Simulation summary

SCAN run on Ca2PI (space group P3m1) finished: average electron effective mass = 0.78 m_e
PBEsol+D4 run on Be2Zn5S7 (space group R3m), +3% biaxial strain in the (0001) plane, other dimensions held finished: average electron effective mass = 0.22 m_e
DFT-HSE06 run on ilmenite-type MgGeO3 (space group R-3), -0.5% uniaxial strain along [1-100] finished: average electron effective mass = 0.35 m_e
DFT-r2SCAN run on WSr3O6 (space group Fm-3m), on the lattice of Ba3WO6 finished: average electron effective mass = 0.85 m_e
HSE06+D3 run on fcc Ar (space group Fm-3m), at 6 GPa finished: average electron effective mass = 0.47 m_e [observed: Ar (solid, Fm-3m) at ambient pressure: electron mass 0.45 m_e (from Wannier series of CH3I impurity, impurity exciton spectra)]
DFT-r2SCAN run on BeCs4As2 (space group R-3m) finished: average electron effective mass = 0.33 m_e
vdW-DF2 run on BiScS3 (space group R3c), +2% biaxial strain in the (0001) plane, other dimensions held (remark: doubtful) finished: average electron effective mass = 1.14 m_e
TASK run on Sb2SO6 (space group Ccce) finished: average electron effective mass = 0.67 m_e